crystal, symmetry, system, functional, K_0 [GPa]
Co₄NiPt, "P2₁/m, monoclinic", "(4,4) superlattice", EAM (force field), 185
TiVB₂, "Pmc2₁, orthorhombic", "(1,1) superlattice", MACE-MPA-0 (machine-learned potential), 243
MoWIr₂Co₄, "Amm2, orthorhombic", "(1,1) superlattice", MACE-MPA-0 (machine-learned potential), 287
CuInSeS, "Pmm2, orthorhombic", "(1,1) superlattice", DFT (r2SCAN), 68